Calculated properties

Calculations on CaIr2Al10 [Cmcm] with DFT-r2SCAN yield a root-mean-square Fermi velocity of 5.32 10⁵ m/s, a plasma frequency along a of 2.59 eV, a plasma frequency along b of 2.35 eV and a plasma frequency along c of 2.77 eV. With DFT-r2SCAN, we obtain for LaFe2Al10 [Cmcm] a root-mean-square Fermi velocity of 2.29 10⁵ m/s, a plasma frequency along a of 1.82 eV, a plasma frequency along b of 2.42 eV and a plasma frequency along c of 1.63 eV. With DFT-r2SCAN, we obtain for Pd2AgAu [R3m] a root-mean-square Fermi velocity of 5.26 10⁵ m/s, a plasma frequency along a of 5.85 eV, a plasma frequency along b of 5.85 eV and a plasma frequency along c of 4.62 eV. With DFT-r2SCAN, we obtain for KPd2Pb [P6_3/mmc] a root-mean-square Fermi velocity of 7.22 10⁵ m/s, a plasma frequency along a of 5.24 eV, a plasma frequency along b of 5.24 eV and a plasma frequency along c of 1.46 eV. Calculations on Mg2InN [P63/mmc] with DFT-r2SCAN yield a root-mean-square Fermi velocity of 7.75 10⁵ m/s, a plasma frequency along a of 5.80 eV, a plasma frequency along b of 5.80 eV and a plasma frequency along c of 2.03 eV. Calculations on ScMo [Pm-3m] with DFT-r2SCAN yield a root-mean-square Fermi velocity of 4.19 10⁵ m/s, a plasma frequency along a of 5.93 eV, a plasma frequency along b of 5.93 eV and a plasma frequency along c of 5.93 eV. With DFT-r2SCAN, we obtain for Ba2In2Sb3 [C2/m] a root-mean-square Fermi velocity of 3.87 10⁵ m/s, a plasma frequency along a of 0.84 eV, a plasma frequency along b of 1.95 eV and a plasma frequency along c of 1.35 eV. Calculations on Y4Ni3Ir [Pmm2] with DFT-r2SCAN yield a root-mean-square Fermi velocity of 3.74 10⁵ m/s, a plasma frequency along a of 3.94 eV, a plasma frequency along b of 4.22 eV and a plasma frequency along c of 2.38 eV.